Calculated properties

| crystal | space group | system | method | remark | work function Φ [eV] |
|---|---|---|---|---|---|
| Co4NiRu(010) surface | Amm2, No. 38 | 7.5 Å thin film | LDA | - | 4.53 |
| CNb2(11-20) surface | P-3m1, No. 164 | 7.8 Å thin film | PBEsol | - | 3.44 |
| AsAuSn(11-20) surface | P3m1, No. 156 | 5.9 Å thin film | r²SCAN | - | 4.66 |
| Ir4MgSc5(101) surface | P4/mmm, No. 123 | 12.3 Å thin film | HSE06 | - | 3.56 |
| Ti2NbIn | Cmcm | (001) surface, 7.1 Å film | PBEsol | - | 4.35 |
| CuGe2LaNi(100) surface | P4/nmm, No. 129 | 8.4 Å thin film | LDA | - | 4.17 |
| SeSn3Te2(11-20) surface | P-3m1, No. 164 | 6.5 Å thin film | revTPSS | doubtful | 4.25 |
| hR24-B3W(10-10) surface | - | 7.5 Å thin film | HSE06 | - | 5.58 |
| Co5Ga6(001) surface | Immm, No. 71 | 18.0 Å thin film | SOGGA | - | 4.72 |
| Ag9Cu(110) surface | C2/m, No. 12 | 11.2 Å thin film | r²SCAN | - | 4.13 |
| CrB-type GaLa(100) surface | Cmcm, No. 63 | 8.9 Å thin film | MS-PBEl | - | 2.69 |
| Al2CoSi2(010) surface | C2/m, No. 12 | 7.3 Å thin film | LDA | - | 4.89 |
| L21 AlCo2Zr(110) surface | - | 8.5 Å thin film | LDA | - | 4.30 |
| epsilon-NTi2(001) surface | P42/mnm, No. 136 | 6.0 Å thin film | BLYP | - | 2.24 |
| CeCu2Si2 | I4/mmm | (100) surface, 8.1 Å film | LDA | - | 4.13 |
| Pd6Pt2V(100) surface | Fmmm, No. 69 | 5.8 Å thin film | PBEsol | - | 5.05 |
| AsNiSc2(010) surface | Amm2, No. 38 | 9.1 Å thin film | r²SCAN | - | 3.90 |
| Fe2NiPt3(110) surface | P4/mmm, No. 123 | 7.6 Å thin film | HSEsol | doubtful: the run may have ended in a false, metastable or unconverged electronic or spin state | 4.73 |
| PuBr3 | Cmcm | sheet, 1 layer | rVV10+SOC | doubtful | 5.56 |
| Ba3Ag4Sn2 | C2/m | (110) surface, 8.9 Å film | MS-PBEl | - | 3.21 |
| Ti3Pd3Ge2Si | P-62m | (10-10) surface, 22.6 Å film | HSEsol | - | 3.70 |
| CSbTi2(10-10) surface | P63/mmc, No. 194 | 8.3 Å thin film | r²SCAN+SOC | - | 3.44 |
| Co3Ru(11-20) surface | P-6m2, No. 187 | 3.8 Å thin film | PBEsol+SOC | - | 4.49 |
| CuNi | - | (001) thin film, thickness ≈ 8 Å, indexed as {10-11} in the underlying hexagonal cell | r²SCAN | - | 4.33 |